Computed values

W2Co [Fmmm] / LDA / average volume per atom: 13.5 A^3/atom